Within r2SCAN, orthorhombic Zn4SiN4 (Cmcm) is found to have a theoretical density of 5.93 g/cc, a formation energy with respect to competing phases of 102 meV atom⁻¹ and a cohesive energy per atom of 3.65 eV/atom.
Within r2SCAN, monoclinic Ga3NiO3 (Cm) is found to have a theoretical density of 6.75 g/cc, a formation energy with respect to competing phases of 67 meV atom⁻¹, a cohesive energy per atom of 4.64 eV/atom and a Fermi-level density of states of 0.13 per eV per atom.
orthorhombic CaSr4Si2 (Pbam) was studied in r2SCAN, where its theoretical density equals 3.01 g/cc, its formation energy with respect to competing phases equals 139 meV atom⁻¹, its cohesive energy per atom equals 2.95 eV/atom and its Fermi-level density of states equals 0.28 per eV per atom.
Within r2SCAN, monoclinic Mo2TaC2 (C2/m) (spin-unpolarized) is found to have a theoretical density of 11.02 g/cc, a cohesive energy per atom of 7.22 eV/atom and a Fermi-level density of states of 0.392 per eV per atom.
Within r2SCAN+rVV10, orthorhombic YLaSiS5 (P212121) is found to have a theoretical density of 3.60 g/cc, a formation energy with respect to competing phases of 73 meV atom⁻¹ and a cohesive energy per atom of 5.40 eV/atom.
Within r2SCAN, rhombohedral MnNaP (R-3m) is found to have a theoretical density of 3.04 g/cc, a formation energy with respect to competing phases of 139 meV atom⁻¹ and a cohesive energy per atom of 3.14 eV/atom. Measurements on MnNaP (Cu2Sb type, P4/nmm) find a density of 3.13 g/cm³ (measured density).
Within r2SCAN, MnCo3Ga2 (Cmmm) is found to have a theoretical density of 8.73 g/cc, a formation energy with respect to competing phases of 14 meV atom⁻¹, a cohesive energy per atom of 4.05 eV/atom and a Fermi-level density of states of 0.44 per eV per atom.
monoclinic In3Lu2P5 (P21/c) was studied in r2SCAN+rVV10, where its theoretical density equals 6.12 g/cc, its formation energy with respect to competing phases equals 71 meV atom⁻¹, its cohesive energy per atom equals 4.35 eV/atom and its Fermi-level density of states equals 0.10 per eV per atom.
monoclinic Co3Cu2O4 (Pc) was studied in r2SCAN+U, where its theoretical density equals 5.72 g/cc and its formation energy with respect to competing phases equals 54 meV atom⁻¹.
orthorhombic GaInSe (Cmcm) was studied in r2SCAN+rVV10, where its theoretical density equals 5.85 g/cc, its formation energy with respect to competing phases equals 138 meV atom⁻¹, its cohesive energy per atom equals 3.11 eV/atom and its Fermi-level density of states equals 0.23 per eV per atom.
Within r2SCAN, tetragonal Ni6TiSi (P4/mmm) is found to have a theoretical density of 8.16 g/cc, a formation energy with respect to competing phases of 6 meV atom⁻¹, a cohesive energy per atom of 5.10 eV/atom and a Fermi-level density of states of 0.31 per eV per atom.
tetragonal Fe3Ge (I4/mmm) was studied in r2SCAN+rVV10, where its theoretical density equals 8.30 g/cc, its formation energy with respect to competing phases equals 46 meV atom⁻¹, its cohesive energy per atom equals 4.75 eV/atom and its Fermi-level density of states equals 0.61 per eV per atom.
Within r2SCAN, Re2FeB6 (P63/mmc) is found to have a theoretical density of 10.56 g/cc, a formation energy with respect to competing phases of 26 meV atom⁻¹, a cohesive energy per atom of 6.66 eV/atom and a Fermi-level density of states of 0.19 per eV per atom.
Within r2SCAN, hexagonal Cu7Pd6 (P63/mmc) is found to have a theoretical density of 10.58 g/cc, a formation energy with respect to competing phases of 29 meV atom⁻¹, a cohesive energy per atom of 4.08 eV/atom and a Fermi-level density of states of 0.33 per eV per atom.
Within r2SCAN, triclinic ScAuO (P-1) is found to have a theoretical density of 9.69 g/cc, a formation energy with respect to competing phases of 94 meV atom⁻¹, a cohesive energy per atom of 5.79 eV/atom and a Fermi-level density of states of 0.19 per eV per atom.
Within r2SCAN, hexagonal CoGd (P63/mmc) is found to have a theoretical density of 8.40 g/cc, a formation energy with respect to competing phases of -5 meV atom⁻¹, a cohesive energy per atom of 4.46 eV/atom and a Fermi-level density of states of 0.47 per eV per atom.
Within r2SCAN+rVV10, Co3AsP (Pmm2) is found to have a theoretical density of 7.84 g/cc, a formation energy with respect to competing phases of 148 meV atom⁻¹, a cohesive energy per atom of 4.54 eV/atom and a Fermi-level density of states of 0.56 per eV per atom.
Within r2SCAN+rVV10, orthorhombic Mn7Ge3 (Cmcm) is found to have a theoretical density of 6.94 g/cc, a cohesive energy per atom of 3.81 eV/atom and a Fermi-level density of states of 0.636 per eV per atom.
Within r2SCAN+rVV10, orthorhombic ZrGaBiO5 (Pbam) is found to have a theoretical density of 7.27 g/cc, a formation energy with respect to competing phases of 126 meV atom⁻¹ and a cohesive energy per atom of 5.62 eV/atom.
Within r2SCAN+U, triclinic ZrAu2NiO4 (P-1) is found to have a theoretical density of 9.44 g/cc and a formation energy with respect to competing phases of 99 meV atom⁻¹.
Cs3Au3Bi2 (C2/m) was studied in r2SCAN, where its theoretical density equals 6.84 g/cc, its formation energy with respect to competing phases equals -18 meV atom⁻¹ and its cohesive energy per atom equals 2.57 eV/atom.
Within r2SCAN, trigonal Sn2InAu2Si3 (P-3m1) is found to have a theoretical density of 7.53 g/cc, a formation energy with respect to competing phases of 93 meV atom⁻¹, a cohesive energy per atom of 3.74 eV/atom and a Fermi-level density of states of 0.29 per eV per atom.
trigonal Al2DyPBr6 (P3) was studied in r2SCAN+rVV10, where its theoretical density equals 4.29 g/cc and its formation energy with respect to competing phases equals 70 meV atom⁻¹.
MoRh2Cu (P2/m) was studied in r2SCAN, where its theoretical density equals 11.16 g/cc, its formation energy with respect to competing phases equals 27 meV atom⁻¹, its cohesive energy per atom equals 5.27 eV/atom and its Fermi-level density of states equals 0.61 per eV per atom.